According to RPBE, Si substituting for Ti at the coincidence interface of C54 TiSi2(001) with Ta-terminated WC-type TaN(0001) (one antisite atom per 1.38 nm², matched at 7:19 surface cells, rotated by 4.2°, TaN strained by -1.2% and -1.8%, with a the shortest axis and c the longest) (remark: the same calculation in r2SCAN missed its lab check; an idealized interface, with no sites tried inside the TaN; the conductor would break within itself first) has a Rice-Wang change in the work of separation per antisite atom (negative if embrittling) (antisite atom on the TiSi2 fracture surface) of -0.45 eV.

At the RPBE+D4 level, Si substituting for Co at the coincidence interface of Si-terminated CoSi2(111) with two sheets of graphene (Γ_antisite = 1/(1.10 nm²), surface cells 3:7, twist θ = 10.9°, graphene strain ε = 0.1% and 0.1%) (remark: the same calculation in r2SCAN missed its lab check; an idealized interface, with no sites tried inside the graphene) shows a Rice-Wang change in the work of separation per antisite atom (negative if embrittling) (antisite atom on the CoSi2 fracture surface) of 0.06 eV.

At the r²SCAN level, Mo substituting for Si at the coincidence interface of tetragonal MoSi2(110) with bcc Ta(110) (one antisite defect in every 1.06 nm², 3:7 surface cells coincident, 24.7° twist, Ta lattice strained by 1.4% and -3.1%) (remark: this method missed its lab check; an idealized interface, with no sites tried inside the Ta; the conductor would break within itself first) shows a Rice-Wang change in the work of separation per antisite atom (negative if embrittling) (antisite atom on the MoSi2 fracture surface) of -0.97 eV and a change in the work of separation per area (antisite atom on the MoSi2 fracture surface) of -0.15 J/m².

At the PBEsol level, Si substituting for Ni at the coincidence interface of Si-terminated NiSi2(111) with Ti-terminated TiN(111) (one antisite atom per 0.88 nm², 7:12 coincidence of surface cells, 10.9° rotation, TiN strained by -2.8% and -2.8%) (remark: the same calculation in r2SCAN missed its lab check; an idealized interface, with no sites tried inside the TiN; the conductor would break within itself first) shows a Rice-Wang change in the work of separation per antisite atom (negative if embrittling) (antisite atom on the NiSi2 fracture surface) of 0.25 eV.